Calculated properties

rVV10 run on L10 IrNb finished: computed band gap = 0.00 eV [measured: IrNb (phase not stated): band gap = 0 eV (a metal, no gap)]
HISS run on AlGaS3 [Pnma], (010) slab, 5.3 Å film finished: computed band gap = 3.77 eV
HSE12s run on GaAu3Sr2 [Pmm2] finished: computed band gap = 0.00 eV
HSE12s run on Ga2BaGe2 [I4/mmm] finished: computed band gap = 0.00 eV
HSE06 run on Cu3Ag7 [P4mm], (110) slab, 8.0 Å film finished: computed band gap = 0.00 eV
HISS run on Ta4CN [C2/m], (010) slab, 9.3 Å film finished: computed band gap = 0.00 eV
HSE06+D3(BJ) run on ReMoS3Te [Pmn21], two-dimensional crystal, 2 layers finished: computed band gap = 0.00 eV
PBEsol run on Hg3Pd6Mg3LaSr2 [F222] finished: computed band gap = 0.00 eV
HSE03 run on InK3Br4 [I4/mmm], (100) slab, 16.3 Å film finished: computed band gap = 3.14 eV
HSE06 run on Zn2AuPt3 [P4/mmm], (110) slab, 8.0 Å film finished: computed band gap = 0.00 eV
HSE06 run on orthorhombic calcium zirconate [Pnma] finished: computed band gap = 5.65 eV
HSE06 run on Nb5Ta2 [R-3m] finished: computed band gap = 0.00 eV
r²SCAN+SOC run on Au2Sr2Ge3 [Cmcm] finished: computed band gap = 0.00 eV
PBEsol run on FrCuO [Cmcm], (100) surface, 9.1 Å film finished: computed band gap = 0.53 eV
HSE06 run on Ga6Co5Fe [Immm] finished: computed band gap = 0.00 eV
HSE06 run on Ta2TeSe2 [Pm] finished: computed band gap = 0.00 eV